Simulation summary

| Formula | Symmetry | Case | Method | Calculated VBM–CBM gap [eV] |
|---|---|---|---|---|
| K2PdF3Br | Amm2 | (010) surface, 19.8 Å film | r2SCAN+D3(BJ) | 1.1 |
| Hf4C2AsTe | #187 | (11-20) facet, film thickness 8.6 Å | DFT-HSE06 | 0.0 |
| Pb2HgO2Cl2 | #12 | (110) facet, film thickness 7.3 Å | HSE03 | 3.8 |
| fluorite-type PtSn2 | - | (110) facet, film thickness 6.8 Å | HSE12s+SOC | 0.0 |